First-principles data

Ti3HfO8 (space group P2/m, No. 10) (+2.4% biaxial strain in the (001) plane, other dimensions held) was studied in PET-MAD-S 1.6 (machine-learned potential), where its energy relative to the unstrained cell equals 19.87 meV/atom and its mean in-plane stress, positive in tension equals 11.69 GPa. Within PET-OMAD-S (machine-learned potential), NbTaZr2Si4 (space group P2/m, No. 10) (-2% biaxial strain in the (100) plane) is found to have an energy relative to the unstrained cell of 4.619 meV/atom and a mean in-plane stress, positive in tension of -2.288 GPa.